First-principles data

Co2Si4Zr3 (space group #12), substitutional Mo impurity at the Zr site (Mo_Zr) (13-fold site), site fraction 1/9
functional: optB88-vdW
D(E) averaged from about 0.4 eV below to about 0.4 eV above E_F: 0.609 states/eV per atom

Co6Ti7 (space group #166)
functional: vdW-DF-C09
D(E) averaged from about 0.4 eV below to about 0.4 eV above E_F: 1.119 states/eV per atom